DFT results

transition-state theory on HSE06-D3(BJ)//r2SCAN+rVV10 run on SiC (4H polytype, (0001) surface, one H bound to each top Si), reaction Si-H* + Ru(dmbd)(CO)3 → Si-Ru(CO)3(dmbd·H)* (Ru(dmbd)(CO)3 = tricarbonyl(2,3-dimethylbutadiene)ruthenium), 0.98 nm² surface unit cell, gas-phase pressure of 10 Pa (remark: r2SCAN+rVV10 missed its lab check on sticking probabilities; on the hexagonally stacked one of this polytype's two terraces; the product can fall back, so it assumes a further step that takes 1 s; with estimated vibrations) finished: log10 of the net rate per site in s⁻¹ at 150 °C, ignoring competing reactions = -24.6, log10 of the net rate per site in s⁻¹ at 250 °C, ignoring competing reactions = -22.4, log10 of the net rate per site in s⁻¹ at 350 °C, ignoring competing reactions = -20.9, log10 of the net rate per site in s⁻¹ at 450 °C, ignoring competing reactions = -19.8
optB88-vdW//r2SCAN+rVV10 run on pristine TiN(100), inhibitor layer of benzoic acid (bound by PhCOOH → C7H5O2* + ½ H2), 1.78 nm² of surface per supercell (remark: r2SCAN+rVV10 missed its lab check on layers' densities and losses; its electronic state is in doubt) finished: mean reaction energy of the molecules added between 0 and 0.6 per nm² = -2.50 eV
r2SCAN+rVV10 run on Mo(110) + (2×1)-O(3-fold hollow) at θ = 1/2, MoO2Cl2 adsorbed, 1.12 nm² of surface per supercell (remark: a bond of the adsorbed molecule is much longer than in the gas) finished: nearest molecule-to-surface Mo-Mo distance = 2.63 angstrom, minimum O(molecule)–Mo(surface) distance = 2.04 angstrom, minimum Mo(molecule)–O(surface) distance = 2.09 angstrom, max. Δd/d_0 of the molecule's Mo-O bonds on adsorption = 23 %, net QTAIM (Bader) charge of the adsorbed species = -0.87 e
transition-state theory on rev-vdW-DF2//r2SCAN+rVV10 run on amorphous Ta₂O₅ with 4.7 OH/nm² after Mo(cht)(CO)₃ → Mo(cht)(CO)₂* + CO, H2 adsorbed, 1.27 nm² surface unit cell, gas-phase pressure of 10 Pa (remark: not checked against measurements; one patch of a glass that a learned potential made; the slab has a lower form) finished: lg θ_eq for molecular adsorption at 250 °C, with no reactions considered = -8.9
r2SCAN+rVV10 run on amorphous Al2O3 with 7.2 OH per nm², bis(acetylacetonato)dioxomolybdenum adsorbed on a full inhibitor layer of (dimethylamino)trimethylsilane (bound by SiMe3(NMe2) + H* → SiC3H9* + C2H7N; 2.7 per nm²), less one molecule per cell,, 1.11 nm² cell (remark: crowded by its periodic images; one patch of a glass that a learned potential made; the slab has a lower form) finished: minimum O(molecule)–Al(surface) distance = 1.96 angstrom, Mo height of the precursor above the pristine layer's top heavy atom = -1.6 angstrom, net QTAIM (Bader) charge of the adsorbed species = -0.04 e
r2SCAN+rVV10 run on clean copper (111) surface, Mo(C6H6)2 adsorbed, 0.88 nm² of surface per supercell finished: minimum H(molecule)–Cu(surface) distance = 2.61 angstrom, net QTAIM (Bader) charge of the adsorbed species = 0.31 e
transition-state theory on rev-vdW-DF2//r2SCAN+rVV10 run on amorphous HfO2 with 6.7 OH per nm², reaction [C2H2N3]* + HfCl4 → Cl* + [C2H2N3]HfCl3* at a full inhibitor layer of 1,2,4-triazole (bound by triazole + OH* → C2H2N3* + H2O; 4.2 per nm²), 1.19 nm² cell, gas at 10 Pa (remark: not checked against measurements; from a constrained structure, not a true saddle; one patch of a glass that a learned potential made; with estimated vibrations) finished: Arrhenius activation energy of the reaction from the adsorbed state at 250 °C = 0.46 eV, log10 of the forward rate constant from the adsorbed state (s⁻¹) at 250 °C = 8.7, log10(k_−1/s⁻¹) for the reverse step at 250 °C = 8.8, log10 of the one-way (forward) rate per site in s⁻¹ at 250 °C, with no reverse reaction = 4.1
optB88-vdW//r2SCAN+rVV10 run on clean ruthenium (0001) surface, reaction RuO4 → RuO4* (between the inhibitors) at a full inhibitor layer of 1-hexyne (bound by BuCCH → C6H9* + ½ H2; 6.3 per nm²), less one molecule per cell,, 1.57 nm² of surface per supercell (remark: not checked against measurements; the adsorbed precursor is ionized, so this holds only at about one per cell; the top may be a constrained point on the way into the layer) finished: energy barrier with respect to the adsorbed state = 0.25 eV